According to PBEsol, AgNi (R-3m, No. 166) (remark: doubtful) has a density of states within about 0.2 eV of the Fermi level of 1.020 states/eV per atom.

At the PBEsol level, a (001)-oriented CrB-type MoB surface (6.1 Å slab) shows a density of states within about 0.2 eV of the Fermi level of 0.666 states/eV per atom.

According to PBE, InAgTe2 (R3m, No. 160) has a density of states within about 0.2 eV of the Fermi level of 0.195 states/eV per atom.

According to r²SCAN, GeSe2 (P-3m1, No. 164) has a density of states within about 0.2 eV of the Fermi level of 0.172 states/eV per atom and a mean Fermi velocity of 3.049 10⁵ m/s.